DFT results

We ran detailed balance with unit sticking on rev-vdW-DF2 on Al(N(CH3)2)3 adsorbed on Al/Ni-terminated NiAl(110) (remark: this method missed its lab check on binding energies) and found that its log10 k_des(200 °C) in s⁻¹ is -7.2, its log10 k_des(300 °C) in s⁻¹ is -2.6 and its log10 k_des(400 °C) in s⁻¹ is 0.6. When SiO adsorbed on Mo(111) is calculated with detailed balance with unit sticking on r2SCAN+rVV10//rev-vdW-DF2 (remark: the same calculation in rev-vdW-DF2 missed its lab check on binding energies), the log10 k_des(200 °C) in s⁻¹ is -33.0, the log10 k_des(300 °C) in s⁻¹ is -24.4 and the log10 k_des(400 °C) in s⁻¹ is -18.4. We ran detailed balance with unit sticking on optB88-vdW//rev-vdW-DF2 on CH₃CCH adsorbed on the Rh (111) facet (remark: the same calculation in rev-vdW-DF2 missed its lab check on binding energies) and found that its log10 k_des(200 °C) in s⁻¹ is -11.0, its log10 k_des(300 °C) in s⁻¹ is -6.1 and its log10 k_des(400 °C) in s⁻¹ is -2.7. We ran detailed balance with unit sticking on RPBE//rev-vdW-DF2 on SiF2 adsorbed on Si-terminated CoSi2(111) (remark: the same calculation in rev-vdW-DF2 missed its lab check on binding energies) and found that its log10 k_des(200 °C) in s⁻¹ is 0.9, its log10 k_des(300 °C) in s⁻¹ is 3.6 and its log10 k_des(400 °C) in s⁻¹ is 5.5. When NbCl₃ adsorbate on NbSi₂(101̄2), Si-terminated is calculated with detailed balance with unit sticking on r2SCAN+rVV10//rev-vdW-DF2 (remark: the same calculation in rev-vdW-DF2 missed its lab check on binding energies; the surface itself rearranges), the log10 k_des(200 °C) in s⁻¹ is -26.7, the log10 k_des(300 °C) in s⁻¹ is -18.8 and the log10 k_des(400 °C) in s⁻¹ is -13.2. We ran detailed balance with unit sticking on rev-vdW-DF2 on CO adsorbed on the Ru (101̄1) facet (remark: this method missed its lab check on binding energies) and found that its log10 k_des(200 °C) in s⁻¹ is -6.9, its log10 k_des(300 °C) in s⁻¹ is -2.9 and its log10 k_des(400 °C) in s⁻¹ is -0.2. We ran detailed balance with unit sticking on rev-vdW-DF2 on Ti(CH3)2Cp2 adsorbed on Si-terminated C54-TiSi2(111) (remark: this method missed its lab check on binding energies) and found that its log10 k_des(200 °C) in s⁻¹ is 10.8, its log10 k_des(300 °C) in s⁻¹ is 11.8 and its log10 k_des(400 °C) in s⁻¹ is 12.6. We ran detailed balance with unit sticking on rev-vdW-DF2 on atomic Br adsorbed on Si-terminated hexagonal MoSi2(10-11) (remark: this method missed its lab check on binding energies; the surface itself rearranges) and found that its log10 k_des(200 °C) in s⁻¹ is -18.6, its log10 k_des(300 °C) in s⁻¹ is -12.9 and its log10 k_des(400 °C) in s⁻¹ is -8.9.